crystal, symmetry, case, theory, remark, result
silicon carbide, "P63mc, no. 186", "Na_i at the Si-terminated core of the 90° Shockley partial of a basal-plane dislocation, 4H polytype, Burgers vector 1/3⟨1-100⟩, line along ⟨11-20⟩, glide plane (0001), core structure: glide set, with the double-period reconstruction, one defect per 12.3 Å of line", HSE06 on r2SCAN geometries, the same calculation in r2SCAN missed its lab check in Si, "Eb to the dislocation (q = +1, Eb > 0 attractive) 1.88 eV"
silicon, "Fd-3m, no. 227", "substitutional N on the Si site at the Lomer dislocation core, Burgers vector 1/2⟨110⟩, line along ⟨110⟩, glide plane (001), core structure: 5/7 ring, one defect per 15.4 Å of line", r2SCAN, this method missed its lab check; the crystal between the cell's cores is strongly sheared, "dislocation binding energy with the Fermi level at the middle of the band gap, positive if attractive, defect charge 0 in the bulk and +1 at the dislocation core 2.24 eV; Eb to the dislocation (q = +1, Eb > 0 attractive) 2.49 eV"
tungsten, "Im-3m, no. 229", "P solute substituting for W at the screw dislocation with Burgers vector 1/2⟨111⟩, Burgers vector 1/2⟨111⟩, line along ⟨111⟩, one defect per 8.2 Å of line", r2SCAN on PBEsol geometries, this method missed its lab check, dislocation binding energy Eb (Eb > 0 means attraction) 1.33 eV
germanium, "Fd-3m, no. 227", "P_Ge at the 30° Shockley partial, Burgers vector 1/6⟨112⟩, line along ⟨110⟩, glide plane (111), core structure: glide set, with its core atoms paired along the line, one defect per 16.1 Å of line", dielectric-dependent r2SCAN hybrid on r2SCAN geometries, the same calculation in r2SCAN missed its lab check in Si; an electronic state is unsure, "Eb to the dislocation (q = +1, Eb > 0 attractive) 0.29 eV"